r²SCAN+U+rVV10 predicts that Ni(OH)F [R3m] has a volume of 9.6 Å³ per atom.